lanthanum orthovanadate (space group P4/nbm); r2SCAN meta-GGA; elastic stiffness C11 181 GPa; elastic stiffness C12 95.8 GPa; elastic stiffness C13 105 GPa; elastic stiffness C33 207 GPa; elastic stiffness C44 71.6 GPa; elastic stiffness C66 47.2 GPa
lanthanum pentaphosphide (space group P2_1/m); r2SCAN shifted to the HSE06 gap; index of refraction at 589 nm along a principal axis tilted 28° from a 3.76; principal refractive index at 589 nm (axis inclined 42° to c) 3.83; refractive index n along [010] at λ = 589 nm 3.83
C12H11Br2HgN3O2 (space group P-1); r2SCAN+rVV10; N 2p orbital occupancy per atom 3.4; occupied N 2p band center relative to the valence band maximum -5.26 eV; H 1s orbital occupancy per atom 0.6; occupied H 1s band center relative to the valence band maximum -6.08 eV; Br 4p orbital occupancy per atom 5.5; occupied Br 4p band center relative to the valence band maximum -2.40 eV
intermetallic MnNi5 (space group P4/mmm); r2SCAN meta-GGA; nearest-neighbour Ni–Ni distance 2.45 Å; nearest-neighbour Mn–Mn distance 2.50 Å